DFT results

At the DFT (r2SCAN) level, Ta3TiV6W2 (R3m) shows a computed band gap E_g of 0.00 eV. According to DFT-PBEsol, VAlO3 (1 0 0) (P21/m) (9.8 Å slab) (remark: not the ground state) has a maximum local spin moment of 1.587 μ_B. At the r2SCAN+rVV10 level, the (110) surface of CrMnAl2 (P4mm) (4.1 Å film) shows a computed band gap E_g of 0.00 eV. According to DFT-PBEsol, neutral V_As (site 3 of 4) in InAl5P2As4 (P1) (calculated in a cell of 24 atoms) (remark: doubtful: the moment doesn't fit the electron count, so bands are partly filled on this k-mesh) has a net spin magnetisation per cell of 0.667 μ_B and a maximum local spin moment of 0.071 μ_B. According to DFT-PBEsol, Sc2GaAlO6 (R-3) has a static dielectric constant ε_0 of 16.1. According to PET-MAD-S 1.6 (machine-learned potential), Ba2NF (R-3m) has a heat of formation of -2.02 eV per atom. According to OFR2, Cr2AgSe4 (I41/amd) has a N(E) within ~0.4 eV of E_F of 0.377 states/eV per atom, a spin polarization P close to the Fermi level of 54.24 % and a maximum local spin moment of 2.915 μ_B. At the DFT (r2SCAN) level, Ag substituting for Fe in L12 FePd3 (Pm-3m) (1 in 8) shows a lattice parameter a of 3.871 Å, a mean distance between the dopant and its 12 nearest neighbours of 2.793 Å and a volumetric strain based on volume per atom of 0.831 %. At the PET-OMat-S (machine-learned potential) level, Ta4VCrFe2 (P4/mmm) shows a cell volume per atom of 14.7 Å^3/atom. According to DFT (r2SCAN), Rh6Ni5 (P-1) (remark: doubtful) has a heat of formation of 0.03 eV per atom. According to DFT-PBEsol, neutral V_Sb (site 1 of 2) in La5YSb6 (C2/m) (36-atom supercell, referenced to the pure elements) has a ΔE_f of 3.03 eV. At the N12 level, Pt6Ni2Al (1 0 0) (C2/m) (8.1 Å slab) shows an E_vac − E_F of 4.65 eV.